Calculated properties

* Bi adatom on a freestanding 1T-phase ZrSe2 monolayer: dielectric-dependent range-separated hybrid r2SCAN favoured charge state q for EF in the middle of the gap 1 e, upper end of the range of stable charges 2 e, lowest thermodynamically stable charge state 0.00 e
* single Ni atom adsorbed on a suspended 2H-WS2 monolayer: dielectric-dependent range-separated hybrid r2SCAN favoured charge state q for EF in the middle of the gap 0.00 e, upper end of the range of stable charges 1 e, lowest thermodynamically stable charge state 0.00 e
* Hf adsorbed on free-standing single-layer h-BN: dielectric-dependent range-separated hybrid r2SCAN (remark: a charge is only barely stable) favoured charge state q for EF in the middle of the gap 0.00 e, upper end of the range of stable charges 2 e, lowest thermodynamically stable charge state -1 e
* O_S in free-standing monolayer 2H-MoS2: r2SCAN+rVV10 favoured charge state q for EF in the middle of the gap 0.00 e